Calculated properties

An In atom (neighbours O at 2.06, 2.10, 2.12, 2.14 and 2.21 Å; nearest metal Ga at 3.08 Å; 5.08 Å from the defect) at an O vacancy (charge +1; the missing O was bonded to 1 In, 1 Ga and 2 Zn; nearest metals Ga at 1.7 Å, In at 2.4 Å, Zn at 2.4 Å, Zn at 2.9 Å and Zn at 3.4 Å) in amorphous InGaZnO$_4$ cooled from the melt at 270 K/ps was studied in HSE06 on r2SCAN geometries (remark: not checked against measurements; a learned potential made the glass; the structure isn't a minimum in HSE06; this method's Ga and In couplings were 30 to 70% too small in two measured radicals; the isotropic part lacks core polarization; this form is never the stable one in HSE06), where its a$_{iso}$(¹¹⁵In) equals 61.0 MHz, its ¹¹⁵In hyperfine interaction along the principal axis of weakest coupling equals 59.4 MHz, its principal value of A(¹¹⁵In) with the second-largest magnitude equals 59.7 MHz and its principal ¹¹⁵In hyperfine coupling constant of greatest magnitude equals 63.8 MHz.